CCSD(T)//ωB97X-D3(BJ) run on gas-phase dissociative ionization e⁻ + AlH(iPr) → AlH + iPr⁺ + 2 e⁻ (remark: not checked against measurements) finished: thermochemical threshold energy at 0 K = 8.91 eV
ωB97M-V//ωB97X-D3(BJ) run on the gas-phase ion-pair formation e⁻ + ZnMe(hmds) → Zn(hmds)⁺ + CH3⁻ + e⁻, hmds: bis(trimethylsilyl)amido (remark: not checked against measurements) finished: thermochemical threshold energy at 0 K = 10.55 eV
r²SCAN-D4//ωB97X-D3(BJ) run on gas-phase dissociative ionization e⁻ + As(OMe)2 → As(OMe)⁺ + OCH3 + 2 e⁻ (remark: not checked against measurements) finished: thermochemical threshold energy at 0 K = 10.94 eV
ωB97M-V//ωB97X-D3(BJ) run on dissociative attachment of an electron to an isolated Ir(PF3) molecule yielding PF3⁻ and atomic Ir (remark: not checked against measurements; includes a large, rough spin-orbit shift) finished: thermochemical threshold energy at 0 K = 2.77 eV